Simulation summary

Task: estimate the DFT (r2SCAN) result for a neutral niobium monovacancy (next to 1 Ir, 12 Mn and 3 Nb) in trigonal Nb3Mn8Ir intermetallic [P3m1, #156] (36-atom cell, from the pure elements).
Answer: formation energy 3.5 eV

Q: What does DFT (r2SCAN) give for a free-standing 2D crystal of orthorhombic palladium sulfide (Pd2S3) [Pmmn, #59] (2 layers)?
A: The ionization energy is 5.1 eV.

Q: What does hybrid DFT (HSE06) give for a neutral platinum monovacancy in monoclinic Pt2Cu3 intermetallic [C2/m, #12] (30-atom cell)?
A: The density of states within about 0.4 eV of the Fermi level is 0.314 states/eV per atom.

Q: What does DFT (LDA) give for the (100) facet of tetragonal TaNb8 intermetallic [I4/mmm, #139] (14.7 Å film)?
A: The work function is 3.4 eV.

Q: What does TM give for a free-standing 2D crystal of monoclinic zirconium tin sulfide (ZrSnS4) [C2/c, #15] (1 layer)?
A: The ionization energy is 6.8 eV.

Task: estimate the hybrid DFT (HSE06) result for the (010) facet of triclinic Sr2GeAsSb [P-1, #2] (14.0 Å film) (remark: doubtful: it includes the strain energy of another functional's geometry).
Answer: surface energy 0.2 J/m2

Task: estimate the DFT (LDA) result for a molybdenum atom occupying a titanium lattice site in tetragonal TiIrRhIn intermetallic [I-4m2, #119] (1 in 8).
Answer: density of states within about 0.4 eV of the Fermi level 0.495 states/eV per atom, spin polarisation near the Fermi level 3.79 % and largest spin moment on one atom 0.453 μB

Task: estimate the hybrid DFT (HSE06) result for tetragonal VRh3Ga2 intermetallic [P4/mmm, #123].
Answer: density of states within about 0.4 eV of the Fermi level 0.369 states/eV per atom

Task: estimate the vdW-DF-cx result for orthorhombic LaPtAuAl5 intermetallic [Imm2, #44].
Answer: density of states within about 0.2 eV of the Fermi level 0.320 states/eV per atom

Task: estimate the MACE-MPA-0 (machine-learned potential) result for Rb3K2AgSb2 [R-3m].
Answer: elastic constant C44 2.89 GPa, Poisson's ratio (Hill average) 0.325, longitudinal speed of sound in a polycrystal 2.579 km/s, transverse speed of sound in a polycrystal 1.313 km/s and elastic Debye temperature 128.2 K

Q: What does r2SCAN+SOC give for an indium atom occupying a tin lattice site (site 3 of 3) in tetragonal Ru5Sn7 intermetallic [I4mm, #107] (1 in 21) (remark: doubtful: it includes the strain energy of another functional's geometry)?
A: The substitution energy is 0.2 eV.

Task: estimate the HSE12 result for the (001) surface of BaIr4Ge6 [I-42m] (4.5 Å film) (remark: doubtful: it includes the strain energy of another functional's geometry).
Answer: surface energy 1.4 J/m2